Simulation summary

When R-3m Bi(0001) on F-43m ZnS(100) is calculated with r²SCAN+rVV10 with HSE06 band edges (remark: this method failed a lab check: a barrier's change between two metals on one substrate), the n-type barrier height is 1.86 eV and the p-type barrier height is 1.54 eV. Experimentally, Bi on ZnS has a Schottky barrier for electrons of 1.14 eV (300 K, n-type, highest reported value).
When P4/nmm PaAs2(001) on P-4m2 Ga2AsP(001) [zincblende (100)] is calculated with r²SCAN+rVV10 with HSE06 band edges (remark: this method failed a lab check: a barrier's change between two metals on one substrate), the n-type barrier height is 1.49 eV and the p-type barrier height is 0.27 eV.
We ran r²SCAN+rVV10 with HSE06 band edges on Ag(001) on Nb2O5(100) (B-type pentoxide structure) and found that its n-type barrier height is 0.33 eV.
When Er3Si5 in contact with silicon(110), with segregated N is calculated with r²SCAN with HSE06 band edges (remark: this method failed its lab check; 4f levels left out), the n-type barrier height is 0.47 eV and the p-type barrier height is 0.65 eV.
When amorphous La0.8Sc0.2O1.5 on monolayer MoS2 is calculated with r²SCAN with hybrid band edges (remark: a learned potential made the glass; this method failed its lab check), the conduction band offset (insulator relative to the semiconductor) is 3.79 eV and the valence band offset (hole barrier) is -0.552 eV.
When titanium digermanide in contact with zinc oxide (10-10) is calculated with r²SCAN with HSE06 band edges (remark: this method failed its lab check), the n-type barrier height is -0.16 eV and the p-type barrier height is 2.66 eV.
We ran r²SCAN with HSE06 band edges on scandium in contact with aluminum nitride (10-10) (remark: this method failed its lab check) and found that its n-type barrier height is 2.19 eV and its p-type barrier height is 3.42 eV.
When Pt dopant on the interfacial Er site of the Er3Si5(11-21)/Si(001) contact (1.69×10¹⁴/cm²) is calculated with r²SCAN (remark: another sort of site lies lower; an idealized interface; this method failed its lab check), the Schottky barrier height for electrons is 0.65 eV and the valence-band Schottky barrier is 0.13 eV.